First-principles data

According to HSE, ordered Ga0.6Al0.4P0.4Sb0.6 (I-4m2) has a computed direct gap Eg,dir of 0.921 eV.